Simulation summary

HSE06 + one-dimensional multiphonon theory run on baddeleyite-type hafnia, C in an interstitial position (C_i), total magnetic moment 1 μB for q = -3 and 0 μB for q = -4, metastable configuration at q = -4 (remark: one charge is never the lowest (negative U); the same atoms are lower as another defect; the repulsion is overstated; such values missed their lab check badly, and real capture can be far faster) finished: direct multiphonon capture cross-section at 300 K (electron capture at charge -3) = 3.9e-20 cm², direct multiphonon capture cross-section at 150 K (electron capture at charge -3) = 1.1e-21 cm², direct multiphonon capture cross-section at 450 K (electron capture at charge -3) = 1.9e-19 cm², direct multiphonon capture coefficient at 300 K (electron capture at charge -3) = 3.7e-13 cm³/s, activation energy of the capture cross-section near 300 K (electron capture at charge -3) = 0.11 eV
DD-r2SCAN + one-dimensional multiphonon theory with HSE06 coupling run on alpha-aluminum oxide (R-3c, No. 167), Ga replacing Al (GaAl), total spin moment of 1 μB in the -1 charge state and 0 μB in the -2 charge state (remark: one charge is never the lowest (negative U); such values missed their lab check badly, and real capture can be far faster) finished: direct multiphonon capture cross-section at 300 K (electron capture at charge -1) = 1.5e-15 cm²
DD-r2SCAN + one-dimensional multiphonon theory with HSE06 coupling run on beta-gallium(III) oxide (C2/m, No. 12), C replacing O (CO), O site, CN = 3 (Ga), d_avg = 1.91 Å, M = 0 μB (q = +4), 1 μB (q = +3), metastable at q = +4 (remark: it has rearranged away from the named sites; one charge is never the lowest (negative U); an unsure charge correction; from an extrapolated curve; near or past the s-wave limit, so it only shows fast capture; such values missed their lab check badly, and real capture can be far faster) finished: direct multiphonon capture cross-section at 300 K (electron capture at charge +4) = 1.8e-15 cm²
HISS + one-dimensional multiphonon theory with HSE06 coupling run on α-quartz silicon dioxide, C replacing Si (CSi), total spin moment of 1 μB in the -1 charge state and 0 μB in the -2 charge state (remark: it has rearranged away from the named sites; one charge is never the lowest (negative U); the same atoms are lower as another defect; the repulsion is overstated; depends on where the coupling is taken; such values missed their lab check badly, and real capture can be far faster) finished: direct multiphonon capture cross-section at 300 K (electron capture at charge -1) = 3.1e-22 cm²